When the reaction Al(EtCp)(CH3)2* → Al(CH3)2* + (EtCp)* on Al-terminated Ni2Al3(10-11) is calculated with harmonic transition-state theory on rev-vdW-DF2 (remark: this method missed its lab check on barriers), the log10 of the backward rate constant in s⁻¹ (300 °C, per site at unit coverages) is 7.0 and the log10 of the reaction probability per collision from the gas (300 °C) is 0.0.